hybrid DFT (HSE06) run on LiGeS2 in Pbam, orthorhombic finished: computed Eg^dir = 1.95 eV, bandgap calculated with spin–orbit coupling (SOC) = 1.86 eV, crystallographic density Dx = 2.73 g/cm^3, energy relative to competing phases = 104 meV atom⁻¹
hybrid DFT (HSE06) run on In2(CN2)3 in P312 finished: computed Eg^dir = 2.44 eV